## Sc2InAlN4 [C2/m]
optB88-vdW results
hole eff. mass (directional harmonic avg.): 0.650 mₑ

## Hf2CAs [R3m, #160]
r²SCAN results
resistivity ρ at 300 K: 41.6 μΩ cm

## La2Au3Zn intermetallic [Pmm2, #25]
MACE-MPA-0 (machine-learned potential) results
atomic volume: 24.2 Å³/atom

## C49-titanium disilicide, biaxial ε∥ = -1%, (100) plane
HSE06 results
N(E) within ~0.2 eV of EF: 0.195 states/eV per atom
ΔE vs. the undeformed cell: 2.636 meV atom⁻¹
mean in-plane stress σ∥ (positive = tensile): -3.044 GPa